{"formula": "the reaction MoCl5* → MoCl4* + Cl* on Si-terminated Mo3Si(110)", "xc": "rev-vdW-DF2", "remark": "the saddle has no imaginary mode on a rigid slab; it probably has a faster way to split", "length of the breaking Mo-Cl bond in the transition state [Å]": 3.37, "net charge on the adsorbate at the saddle point (Bader partitioning) [e]": -1.68, "ΔE_ZPE‡ for the forward reaction [eV]": -0.01}
{"formula": "surface reaction MoCl₄_ads → MoCl₃_ads + Cl_ads on Mo(110) with 10.7 × 10¹⁴ cm⁻² of preadsorbed Si", "case": "cell cross-section 1.12 nm^2", "xc": "rev-vdW-DF2", "length of the breaking Mo-Cl bond in the transition state [Å]": 3.05, "magnitude of the imaginary frequency at the transition state in the rigid-slab approximation [cm^-1]": 29, "net charge on the adsorbate at the saddle point (Bader partitioning) [e]": -0.87, "ΔE_ZPE‡ for the forward reaction [eV]": -0.01}
{"formula": "the reaction MoO2Cl* → MoO2* + Cl* on Mo/N-terminated β-Mo2N(001)", "xc": "rev-vdW-DF2", "length of the breaking Mo-Cl bond in the transition state [Å]": 2.46, "magnitude of the imaginary frequency at the transition state in the rigid-slab approximation [cm^-1]": 84, "net charge on the adsorbate at the saddle point (Bader partitioning) [e]": -1.21, "ΔE_ZPE‡ for the forward reaction [eV]": -0.03}
{"formula": "*MoCl₅ → *MoCl₄ + *Cl on Mo₅Si₃(110) (Si-terminated)", "xc": "rev-vdW-DF2", "remark": "it probably has a faster way to split", "length of the breaking Mo-Cl bond in the transition state [Å]": 2.99, "magnitude of the imaginary frequency at the transition state in the rigid-slab approximation [cm^-1]": 111, "net charge on the adsorbate at the saddle point (Bader partitioning) [e]": -1.75, "ΔE_ZPE‡ for the forward reaction [eV]": -0.02}
{"formula": "reaction MoCl* → Mo* + Cl* on Mo/Si-terminated tetragonal MoSi2(110)", "xc": "rev-vdW-DF2", "length of the breaking Mo-Cl bond in the transition state [Å]": 3.49, "magnitude of the imaginary frequency at the transition state in the rigid-slab approximation [cm^-1]": 25, "net charge on the adsorbate at the saddle point (Bader partitioning) [e]": -0.64, "ΔE_ZPE‡ for the forward reaction [eV]": -0.01}